Computed values

When MnP-type platinum monogermanide (+1.5% biaxial strain in the (100) plane) is calculated with r2SCAN, the mean density of states in a window of roughly ±0.2 eV centred on EF is 0.268 states/eV per atom, the E(ε) − E(0) is 4.802 meV/atom and the mean in-plane stress σ∥ (positive = tensile) is 3.058 GPa. We ran LDA on hexagonal BaPdO₃ (P6₃/mmc) and found that its E_form is -1.8 eV/atom.